DFT results

When C4H8Br2O2Zn (P21/c) is calculated with r2SCAN+rVV10 shifted to the HSE06 gap, the refractive index at 589 nm (nearly perpendicular to the ab plane) is 1.65, the refractive index at 589 nm (along b) is 1.69 and the refractive index at 589 nm (at 6° from a) is 1.73. When CsRb₃Tl₂F₆ (C2/m) is calculated with r2SCAN shifted to the HSE06 gap, the refractive index at 589 nm (at 32° from c) is 1.66, the refractive index at 589 nm (at 46° from a) is 1.68 and the refractive index at 589 nm (along b) is 1.68. We ran r2SCAN shifted to the HSE06 gap with spin–orbit coupling on Rb₂TlAsF₆ (R3) and found that its refractive index at 589 nm (across c) is 1.67 and its refractive index at 589 nm (along c) is 1.63. We ran r2SCAN shifted to the HSE06 gap on Dy₃S₂Cl₅ (Pnma) and found that its refractive index at 589 nm (along a) is 2.21, its refractive index at 589 nm (along b) is 2.16 and its refractive index at 589 nm (along c) is 2.11. When RbGdZnSe₃ (Cmcm) is calculated with r2SCAN+rVV10 shifted to the HSE06 gap, the refractive index at 589 nm (along a) is 2.51, the refractive index at 589 nm (along b) is 2.35 and the refractive index at 589 nm (along c) is 2.51. We ran r2SCAN shifted to the HSE06 gap with spin–orbit coupling on Cs3Bi7Se12 (Cm) and found that its refractive index at 589 nm (at 3° from c) is 4.14, its refractive index at 589 nm (along b) is 4.57 and its refractive index at 589 nm (nearly perpendicular to the bc plane) is 4.57. We ran r2SCAN+rVV10 shifted to the HSE06 gap on C15H12N4OS (P-1) and found that its refractive index at 589 nm (at 13° from a) is 1.57, its refractive index at 589 nm (at 15° from b) is 2.12 and its refractive index at 589 nm (nearly perpendicular to the ab plane) is 2.24. When Li₂PbCl₄ (I4̄2d) is calculated with r2SCAN shifted to the HSE06 gap with spin–orbit coupling, the refractive index at 589 nm (across c) is 1.98 and the refractive index at 589 nm (along c) is 1.91.